DFT results

According to HSE06-D3(BJ)//r2SCAN+rVV10 with a ωB97M-V cluster correction, the reaction SiH3* → SiH2* + H* (decomposition of an adsorbed fragment; the group's H moves to a surface C atom that is two bonds from its site) at two neighbouring top atoms (C-SiH3 and bare C) on otherwise H-covered diamond(111) (0.88 nm² cell) (remark: not checked against measurements) has a total-energy change on reaction of -0.45 eV.